Simulation summary

According to rev-vdW-DF2, TiSn3S7Te [P3m1] has a volume of 23 A^3/atom.
At the PET-OMat-S (machine-learned potential) level, Ga6AsP5 [C222] (uniaxial strain ∥ [010]: +0.8%) shows a strain energy of 0.345 meV atom⁻¹ and a uniaxial stress (+ tensile, − compressive) of 0.676 GPa.
According to r2SCAN, Mn3AlTe6 [Pm] (4.5 GPa) has a magnetization M of 1.0 μB per atom.
At the PBEsol level, MgIn2HfN4 [P2/m] shows a hole conductivity effective mass (directional harmonic mean) of 0.462 mₑ and a median photon energy hν for optical transitions of 5.411 eV.